Calculated properties

compound, space group, method, onset of direct absorption at 1 per μm [eV], calculated onset above band gap [eV], onset of direct absorption at 10 per μm [eV], direct absorption at 589 nm [per μm], efficiency of an ideal solar cell 0.5 μm thick by direct absorption [%]
GaO6SbTi, P4_2nm, r2SCAN shifted to the HSE06 gap, 4.41, 0.98, 4.98, 0.00, 0.0
NiO6Sr4, R-3c, r2SCAN+U shifted to the HSE06 gap, 2.94, 0.05, 3.02, 0.00, 5.4